Calculated properties

We ran rev-vdW-DF2 on the C(CH3)(SiCl)CHCHCHCH ring adsorbed on the silicon-terminated (210) face of HfSi (axes ordered b < c < a) (remark: some starts fell apart, so it may be short-lived) and found that its net QTAIM charge on the adsorbate is -0.66 e, its ΔΦ_ads at an area of 1.07 nm² per adsorbate is -0.31 eV and its top harmonic vibrational frequency of the adsorbed species is 3126 cm⁻¹.
We ran rev-vdW-DF2 on adsorbed SiH3Cl on the silicon-terminated (111) surface of C54-phase TiSi2 already bearing 8.8 bromine adatoms per square nanometer (surface cell area 1.36 nm²) (remark: the surface itself rearranges; the layer rearranges into a lower form than its reference; the search may have missed a lower arrangement of the layer; may include a further rebuilding of the surface; the layer is metastable) and found that its net QTAIM charge on the adsorbate is -0.01 e, its change in surface work function after adsorption is 0.15 eV and its top harmonic vibrational frequency of the adsorbed species is 2203 cm⁻¹.
We ran r2SCAN+rVV10 on SiMe4 adsorbed on hydroxylated monoclinic HfO2(001), with 7.6 bridging OH per nm² (non-dissociative adsorption, θ = 0.95 nm⁻²) and found that its net atoms-in-molecules (Bader) charge on the adsorbate is 0.00 e and its shift in the local vacuum level above the surface upon adsorption is -0.13 eV.
When TiF4 on aluminum-terminated γ-TiAl(110) with a pre-existing hydrogen coverage of 8.8 atoms per nm² (surface cell area 1.37 nm²) is calculated with rev-vdW-DF2, the net QTAIM charge on the adsorbate is -2.06 e, the change in surface work function after adsorption is 0.78 eV and the top harmonic vibrational frequency of the adsorbed species is 485 cm⁻¹.
We ran rev-vdW-DF2 on c-CH2CH2CHCHCH2CHCHCH/Ir(100) and found that its net QTAIM charge on the adsorbate is -0.11 e, its ΔΦ_ads at an area of 1.19 nm² per adsorbate is -1.12 eV and its top harmonic vibrational frequency of the adsorbed species is 2991 cm⁻¹.
When CH3CH2CH* on Al/Cu-terminated θ-CuAl2(101) is calculated with rev-vdW-DF2, the net QTAIM charge on the adsorbate is -1.16 e, the ΔΦ_ads at an area of 1.41 nm² per adsorbate is -0.21 eV and the top harmonic vibrational frequency of the adsorbed species is 3004 cm⁻¹.
We ran r2SCAN+rVV10 on CO2 adsorbed on hydroxylated wurtzite ZnO(0001) with 5.6 bridging OH per nm² (non-dissociative adsorption, θ = 0.92 nm⁻²) (remark: the slab has an unscreened polarization field; a bond of the surface opens) and found that its net atoms-in-molecules (Bader) charge on the adsorbate is -0.26 e and its shift in the local vacuum level above the surface upon adsorption is 1.41 eV.
When N2O adsorbed on Ru(0001) precovered with 5.9 Cl per nm² (1.02 nm² cell) is calculated with rev-vdW-DF2, the net QTAIM charge on the adsorbate is -0.12 e, the change in surface work function after adsorption is 0.00 eV and the top harmonic vibrational frequency of the adsorbed species is 2302 cm⁻¹.
When Al(CH3)2Cl/Al3Ta(110) (Al-terminated, Al precoverage 17.2 nm⁻²) (surface cell area 1.4 nm²) is calculated with rev-vdW-DF2, the net QTAIM charge on the adsorbate is -0.26 e, the change in surface work function after adsorption is 0.10 eV and the top harmonic vibrational frequency of the adsorbed species is 3000 cm⁻¹.
We ran rev-vdW-DF2 on CH3NC on Al/Ru-terminated RuAl(110) and found that its net QTAIM charge on the adsorbate is -0.52 e, its ΔΦ_ads at an area of 1.01 nm² per adsorbate is -0.63 eV and its top harmonic vibrational frequency of the adsorbed species is 3016 cm⁻¹.
When O3 on H-terminated Ge(111), all top-layer Ge dangling bonds capped by H (non-dissociative adsorption, θ = 0.80 nm⁻²) is calculated with r2SCAN+rVV10 (remark: at best metastable, as a reacted form is lower in r2SCAN+rVV10), the net atoms-in-molecules (Bader) charge on the adsorbate is -0.77 e, the shift in the local vacuum level above the surface upon adsorption is 0.48 eV and the absolute value of the Hirshfeld magnetic moment on the adsorbate is 0.96 μ_B.
We ran rev-vdW-DF2 on COOH adsorbed on Rh(111) precovered with 1.3 hfac per nm² (1.57 nm² cell, hfac: hexafluoroacetylacetonate) and found that its net QTAIM charge on the adsorbate is -0.15 e, its change in surface work function after adsorption is 0.02 eV and its top harmonic vibrational frequency of the adsorbed species is 3087 cm⁻¹.